Calculations on Si–N bond cleavage by H3PO4 together with H3O⁺ in the silicon nitride cluster model Si(NHSiH3)(NH2)2-NHSiH3 in aqueous solution (extra explicit H2O: 3, etchant: 1 mol/L, preassociated, mechanism: associative) with PBE0-D3(BJ)/SMD//B3LYP-D4 (remark: this method missed its lab check; the change with temperature is unreliable; probably overstates the barrier, as another protonated group would leave first; ωB97M-V's Si-N barriers are far below those from measured etch rates) yield a log10(k_Eyring/s⁻¹) per bond at 80 °C with 1 mol/L pre-associated etchant of 6.8 and a log10(k_Eyring/s⁻¹) per bond at 160 °C with 1 mol/L pre-associated etchant of 8.1. Calculations on the reaction SiHCl3* → SiHCl2* + Cl* on Si-terminated CoSi2(111) precovered with 5.4 Co per nm² (1.12 nm² cell) with harmonic transition-state theory on r2SCAN+rVV10//rev-vdW-DF2 (remark: the same calculation in rev-vdW-DF2 missed its lab check on clean surfaces' barriers; may include the slab's own magnetism; the program warned about an electronic state; DFT didn't follow the whole path) yield a base-10 logarithm of the per-site reverse rate constant in s⁻¹ at 300 °C and unit coverages of -5.9 and a reactive sticking coefficient at 300 °C (log10) of -0.1. With r2SCAN+rVV10, we obtain for the reaction CH3* + H* → CH4(g) (recombinative desorption) at two bonded surface atoms (Ga-CH3 and N-H) on otherwise clean GaN(10-10) with one Si atom in the nearest like top site that isn't bonded to the site (lateral cell area of 1.32 nm²) (remark: not checked against measurements) an energy change of reaction, final state = separated products of 1.67 eV, a ΔE_rxn (adsorbed products, before desorption) of 1.39 eV and an energy of desorption of the gaseous product of 0.28 eV. With r2SCAN on HSE06 geometries, we obtain for Bi on In's site in bixbyite In2O3 [Ia-3] (charge +1, spin 1/2, on the In site with 6 O at a mean 2.19 Å, about C2 symmetry, nucleus: O with 3 In at 2.16 to 2.25 Å and 1 Bi at 2.25 Å, 2.25 Å from the atom with the most spin, mean of 2 alike) a ¹⁷O quadrupole coupling constant of 0.62 MHz and a spin-up minus spin-down electron count in the atom's Voronoi cell of 0.110 electrons. With r2SCAN-D4/SMD//B3LYP-D4, we obtain for Si-H bond oxidation by H2O2 in aqueous solution (Si cluster model Si(SiH3)3-H) (1 mol/L etchant, direct one-step oxidation, no extra explicit H2O) (remark: this method missed its lab check) a ΔG(separated reactants → reactant complex) at 25 °C of 25.4 kJ mol⁻¹ and a ΔG of the product complex vs. separated reactants (25 °C) of -385.5 kJ mol⁻¹. With r2SCAN on r2SCAN+rVV10 geometries, we obtain for one H2 molecule in silicon-rich hydrogenated amorphous silicon nitride (SiN:H) with 13% H (modelled as Si52N56H16) (at one cell's lowest site, centred 2.48 Å from the nearest atom of the undisturbed glass, closest contact H to H 2.20 Å) (remark: not checked against measurements; the glass is a bond-switching model) an energy of solution from the gas phase (negative if energetically favourable) of -0.02 eV. With r2SCAN ΔSCF on r2SCAN+rVV10 geometries, we obtain for a surface Si atom (bonded to 4 Ni and Si, and to Cl of the adsorbate; 0.1 Å above the adsorbate-free surface's top heavy atom; one of 2 alike) beside reacted WCl5 (split into Cl4W (on Ni and Si) and Cl (on Si)) on bare, unpassivated NiSi(010) (space group No. 62, Pnma setting, b shortest) (surface concentration Γ = 0.89 nm⁻²) (remark: its lab check passed, but had no case like this; the thin slab distorts; the surface is metastable, as it has a lower form; other products may be lower) a binding energy of the Si 2p3/2 photoemission line (zero at the Fermi level, calibrated using one measured line) of 99.82 eV, a ΔEB(Si 2p3/2) relative to the substrate line of 0.26 eV, an initial-state Si 2p3/2 chemical shift referenced to the substrate signal of 0.16 eV and a final-state contribution to the Si 2p3/2 core-level shift relative to the substrate peak of 0.10 eV. With r2SCAN ΔSCF, we obtain for an O atom (of a hydroxyl; neighbours Zn at 1.97 Å (which has 5 O), Zn at 2.05 Å (5 O), Zn at 2.09 Å (5 O); H at 0.969 Å; 0.97 Å from the defect) at interstitial H (charge +1; as a hydroxyl; nearest metals Zn at 2.4 Å, Zn at 2.5 Å, Zn at 2.5 Å, Zn at 2.6 Å and Zn at 2.6 Å) in amorphous In-Zn-O with In:Zn = 1:5 (remark: a learned potential made the glass; includes a lasting rearrangement of the glass; without the cell's charged background, about 0.2 eV higher per unit of positive charge) a XPS chemical shift ΔEb of the O 1s level relative to its mean in the defect-free film of 1.28 eV. With dielectric-dependent range-separated hybrid r2SCAN, we obtain for substitutional defect As_Ga in an unsupported GaSe sheet one monolayer thick a most stable charge state for EF at midgap of 0.00 e, a highest stable charge state of 2 e and a most negative stable charge state of -2 e. With hybrid DFT (HSE06), we obtain for B_i point defect near the SiO2-on-Si3N4 interface (1.1 Å into the amorphous Si3N4 from interface 2, bonded to 1 N + 2 O at charge +3, bonded to 1 N + 1 O + 1 Si at charge -1) (remark: one site in one model; a metastable level; the glass itself may hold the carrier; includes a wider rearrangement of the stack; its rebonding leaves an atom further out short of a bond; the defect moves or rebonds away from this site; this method missed its lab check) an Et − Ev (+2/+1), a-Si3N4 of 0.57 eV, a (+2/+1) charge transition level below the CBM of amorphous Si3N4 of 3.87 eV, an Et − Ev (+2/+1), a-SiO2 of 2.90 eV and a (+2/+1) charge transition level below the CBM of amorphous SiO2 of 4.57 eV. With r2SCAN+rVV10, we obtain for one Xe atom in amorphous TiSi2O6 (at one cell's lowest site, centred 3.15 Å from the nearest atom of the undisturbed glass, closest contact Xe to O 3.36 Å) (remark: not checked against measurements; a learned potential made the glass; bonds of the glass change) an energy of solution from the gas phase (negative if energetically favourable) of -0.25 eV and an E_sol(with ZPE) − E_sol(without ZPE) of 0.01 eV. Calculations on a pair made of C-site B and C-site S in 4H-CSi (4H polytype, charge 0, spin 1/2, on the hexagonal site of C and the quasi-cubic site of C, about C1 symmetry, nucleus: C with 4 Si at 1.88 to 1.89 Å, 3.56 Å from the atom with the most spin) with r2SCAN on HSE06 geometries (remark: probably depends on the cell's size; in a test radical the isotropic part was over 25% off the all-electron value) yield an A_iso(¹³C) of 26.7 MHz and a dipolar part of the ¹³C hyperfine interaction, (A∥ − A_iso)/2 of 0.15 MHz. With HSE06 on r2SCAN geometries, we obtain for an In atom (neighbours O at 2.13, 2.14, 2.19 and 2.26 Å; nearest metal Zn at 2.84 Å; 2.88 Å from the defect) with the most spin in its sphere at an O vacancy holding one H (charge 0; as H on metal; the missing O was bonded to 2 In and 1 Ga; nearest metals Ga at 2.0 Å, In at 2.3 Å, In at 2.9 Å, Ga at 3.0 Å and In at 3.5 Å) in low-density a-InGaZnO4 model with ρ = 5.24 g·cm⁻³ (remark: not checked against measurements; a learned potential made the glass; it may ionize in a larger cell; this method's Ga and In couplings were 30 to 70% too small in two measured radicals; the isotropic part lacks core polarization; this form is never the stable one in HSE06) an isotropic hyperfine constant A_iso of ¹¹⁵In of 5066 MHz, an A_min(¹¹⁵In) (hyperfine principal value of smallest magnitude) of 4978 MHz, an A_mid(¹¹⁵In) (hyperfine principal value of intermediate magnitude) of 4986 MHz and a largest-magnitude principal value of the ¹¹⁵In hyperfine tensor of 5233 MHz. Calculations on the recoil ejection of H from the surface of H-terminated Si0.5Ge0.5(100)-(2×1), one H per dimer atom, with added O at 13.1 nm⁻² (hydrogen at the very top of the slab, attached through 1 H–O bond, recoiling perpendicularly outward, 0 K, 1.22 nm² cell) with DFT (r2SCAN) (remark: not checked against measurements) yield a rigid dissociation energy for loss of neutral H (no atoms relaxed) of 5.22 eV. Calculations on a C atom (bonded to 3 H and C) of intact adsorbed EtSH on bare (10-10) face of GaN (surface concentration Γ = 1.01 nm⁻²) with PBEsol ΔSCF on r2SCAN+rVV10 geometries (remark: not checked against measurements; at best metastable, as a reacted form is lower) yield a C 1s core-level shift vs. C bonded to 3 H and C in gaseous EtSH of -0.45 eV. Calculations on a pair made of Hf-site Zr and a Cu interstitial in monoclinic HfO2 [#14] (charge +1, atom: Zr with 7 O at 2.00 to 2.37 Å and 1 Cu at 2.70 Å, part of the defect) with HSE06 ΔSCF on r2SCAN geometries (remark: such values missed their lab check, which had only other elements) yield a Zr 3d XPS chemical shift vs. Zr on the Hf site (q = 0) of 0.17 eV. Calculations on a vacancy of O next to a vacancy of Si in ZrSiO4 [I41/amd] (charge -3, spin 1/2, about Cs symmetry, nucleus: Zr with 7 O at 2.00 to 2.36 Å, 3.71 Å from the atom with the most spin) with PBEsol on HSE06 geometries (remark: hardly checked against measurements for such a metal; the orbital term is left out, and may be large; the isotropic part lacks core polarization) yield an anisotropic component (A∥ − A_iso)/2 of the ⁹¹Zr hyperfine tensor of -9.47 MHz. Calculations on a shorted FeCAP made of (001)-oriented Pca21 ZrO2 and Mo(110) electrodes (8 cation planes thick, bcc Mo strained to fit the film, abrupt single-domain model, polarization counted from cubic fluorite, with 1/2 O added for each outermost cation at its top interface, polarized toward the top interface) with LDA on r2SCAN+rVV10 geometries (remark: the same calculation in HSE06 missed its lab check) yield an electron injection barrier at the electrode from which the polarization points away of 1.13 eV, an n-type Schottky barrier with polarisation pointing towards the interface of 1.11 eV, a hole injection barrier at the electrode from which the polarization points away of 2.67 eV and a hole injection barrier at the electrode to which the polarization points of 2.69 eV. With PBEsol ΔSCF on HSE06 geometries, we obtain for a Si atom (bonded to 3 O at 1.60 to 1.66 Å and 1 C at 2.03 Å; 1.2 Å from the defect's centre; 1.1 Å into the amorphous SiO2 from the interface at the C face (000-1) of 4H-SiC) at an O vacancy (charge 0; 0.7 Å into the amorphous SiO2 from the interface at the C face (000-1) of 4H-SiC) in a stack of SiO2 on the polar faces of 4H-SiC (remark: atoms' shifts narrowly missed their lab check; one small model of the interface; the frozen core made Si's shifts 12% too large in test molecules; includes this model's interface dipole) a Si 2p binding energy shift with respect to the average in the interior of defect-free 4H-SiC of 1.84 eV, a Si 2p ΔBE (initial-state part, ref. mean BE inside 4H-SiC without the defect) of 1.14 eV and a Si 2p binding energy shift due to final-state effects, relative to the average inside the 4H-SiC with the defect absent of 0.70 eV. Calculations on an O atom (bonded to 4 In; 3.29 Å from the defect) at an O vacancy (charge +2; the missing O was bonded to 3 In and 1 Zn; nearest metals Zn at 1.3 Å, In at 2.3 Å, In at 2.4 Å, In at 2.9 Å and Zn at 3.2 Å) in amorphous In-Zn-O with In:Zn = 5:1 with DFT (r2SCAN) (remark: not checked against measurements; a learned potential made the glass; includes a lasting rearrangement of the glass; without the cell's charged background, about 0.2 eV higher per unit of positive charge; with the core hole its sign may differ) yield an initial-state oxygen 1s core-electron binding energy minus its mean value in the film without defects of 0.39 eV and an initial-state O 1s core-level binding energy shift relative to the same atom in the defect-free structure of -0.02 eV. With HSE06 on r2SCAN geometries, we obtain for Re-doped β-Ga2O3 (C2/m, 4.17% of Ga sites substituted, 1.6×10²¹ cm⁻³) (r2SCAN cell dimensions of the dopant-free crystal, periodic neutral dopants on 6-coordinate sites with O ligands, local point group m, spin-orbit effects excluded) (remark: not checked against measurements; one dopant per cell can't show mixed charge states) a host-band free-carrier density normalised to the dopant density of 0.00. Calculations on SiH3* on CsCl-structured RuSi(110), Ru/Si-terminated, precovered with 14.4 Si nm⁻² (lateral cell area: 0.97 nm²) with r2SCAN+rVV10//rev-vdW-DF2 (remark: the same calculation in rev-vdW-DF2 missed its lab check on clean surfaces; the surface itself rearranges) yield a ΔE_form (ref. SiH4(g) and H2(g)) of -0.40 eV and a ΔΔE_ads vs. clean surface (positive = weaker binding) of 1.06 eV. Calculations on a pair made of a B-on-N antisite and a B-on-N antisite in h-BN (measured cell parameters, net charge -1, electron spin 1/2, defect symmetry close to Cs) with DD-PBE0 on HSE06 geometries yield a total boron spin population of 0.88 electrons and a total nitrogen spin population of 0.12 electrons. Calculations on F at a vacancy trap on the Zr sublattice of cubic CZr [#225] (F in V_Zr (5 Zr, 2 C nearby), displaced host C, solution energy with vacancy formation, μ_F from F2(g), μ_Zr = elemental Zr) with RPBE on rescaled r2SCAN geometries (remark: not checked against measurements) yield a solution energy without ZPE correction of 2.51 eV and a solution energy E_sol with r²SCAN ZPE of 2.53 eV. With r2SCAN+rVV10, we obtain for the reaction Al-N + H2S → Al-SH + H-N of one molecule with one Al-N bond in amorphous AlN (at one 1.84 Å bond picked for a low transition state, with the attacked Al bonded to 4 N, and the leaving N to 4 Al at angles of 87°, 119° and 125° to the bond) (remark: barely checked against measurements; a learned potential made the glass; other bonds change too; probably about 0.2 eV too low, to judge by coupled cluster on molecules; the search is unsure in glasses with a metal; the attacked bond doesn't fully break) a TS energy (relative to the isolated molecule and bare glass) of 1.95 eV and a reaction barrier measured from the molecule's most stable state beside the bond of 0.67 eV. With LAK on r2SCAN geometries, we obtain for an O atom (bonded to 1 In, 1 Ga and 1 Zn; to 2 In, 1 Ga and 1 Zn without the defect; 2.83 Å from the defect) at an O vacancy (charge +2; the missing O was bonded to 1 Ga and 3 Zn; nearest metals Zn at 2.3 Å, Zn at 2.4 Å, Zn at 2.6 Å, Ga at 3.0 Å and Zn at 3.4 Å) in amorphous In-Ga-Zn-O (In:Ga:Zn = 2:1:3) (remark: such values missed their lab check; a learned potential made the glass) an electric quadrupole coupling constant C_Q of the O-17 nucleus of 5.00 MHz. Calculations on a pair made of Zr-site Al and O-site Cl in monoclinic O2Zr (charge +1, spin 1/2, on the O site with 3 Zr at a mean 2.09 Å, about C1 symmetry, nucleus: Zr with 7 O at 2.01 to 2.41 Å, 2.17 Å from the atom with the most spin) with DD-PBE0 on HSE06 geometries (remark: this charge is never the stable one; the isotropic part lacks core polarization) yield an anisotropic component (A∥ − A_iso)/2 of the ⁹¹Zr hyperfine tensor of -0.41 MHz. Calculations on the removal of one surface atom as NH3(g) on HF-dosed β-Si3N4(10-10) with 4.5 nm⁻² NH2 and 4.5 nm⁻² NH, at HF coverage 0.8 nm⁻² (A = 1.32 nm² per surface cell) with r2SCAN+rVV10 (remark: not checked against measurements; an upper bound) yield an E_removal (easiest site found, any ligands from the surface) of 0.43 eV. Calculations on aqueous Si–N bond cleavage in Si(NH2)2F-NH2 (Si3N4 cluster model) by H2O with the assistance of H3PO4 (3 added explicit waters, c(etchant) = 1 mol/L, associative path instead of the lowest path located) with r2SCAN-D4/SMD//B3LYP-D4 (remark: this method missed its lab check; ωB97M-V's Si-N barriers are far below those from measured etch rates) yield an activation free energy at 25 °C (largest rise from the reactants or any earlier minimum) of 51.6 kJ mol⁻¹. Calculations on the reaction P-O + HBr → P-Br + H-O of one molecule with one P-O bond in PSG with a cation fraction P/(P + Si) of 1/9 (model Si32P4O74) (reacting bond 1.58 Å long, chosen for low transition-state and product energies, attacked atom P bonded to 4 O, leaving atom O bonded to 1 P and 1 Si, angle 143° to the bond) with transition-state theory on r2SCAN+rVV10 (remark: not checked against measurements; the glass is a bond-switching model; other bonds change too; the highest of 2 saddles; a higher saddle may lie on the way; no tunnelling or back reaction) yield a log₁₀ A (pre-exponential factor A in s⁻¹, with zero-point correction, 25 °C) of 11.7, a common logarithm of the rate constant in s⁻¹ at T = 400 °C, given a molecule neighboring the bond of 3.3, a log₁₀ A (pre-exponential factor A in s⁻¹, with zero-point correction, 400 °C) of 12.3, a common logarithm of the rate constant in s⁻¹ at T = 900 °C, given a molecule neighboring the bond of 7.4 and a log₁₀ A (pre-exponential factor A in s⁻¹, with zero-point correction, 900 °C) of 12.5. With r2SCAN+rVV10//rev-vdW-DF2, we obtain for RhCl(CO)2(ads) → Rh(CO)2(ads) + Cl(ads) on Rh(211) at a H precoverage of 11.2 nm⁻² (lateral cell area: 1.07 nm²) (remark: the same calculation in rev-vdW-DF2 missed its lab check on clean surfaces' barriers; the barrier may be too high, as the path starts above the reactants' lowest state; the slab's lower magnetic state isn't used) an Ea from the adsorbed reactant of 0.43 eV. With rev-vdW-DF2, we obtain for the band of the bend of OH bonded to Si (mixed with the motion of the slab's own bonds; the 3rd highest in wavenumber of 3 such; one mode per cell) at the reacting site before the step O-H* + SiMe3(NEt2) → O-SiMe2(NEt2)* + CH4 on amorphous SiO2 with 4.1 OH per nm² (1.5 nm² cell) (remark: such values missed their lab check in r2SCAN+rVV10; one small patch, and a learned potential made the glass; less sure, as it couples to atoms that were held) a harmonic frequency of 818 cm^-1.